According to PBEsol, Cl on O's site in a stack of amorphous Al2O3 between W(110) electrodes with 6.2 more O per nm² (1.8 Å from the electrode's outer plane at interface 1, at a site bonded to 1 Al + 3 W, 8.8×10¹³ per cm²) (remark: one site in one model; the defect moves or rebonds away from this site; includes a wider rearrangement of the stack; not checked against measurements) has a formation energy at the metal gate Fermi level, chemical potentials from Cl2 and O2 molecules of 3.17 eV.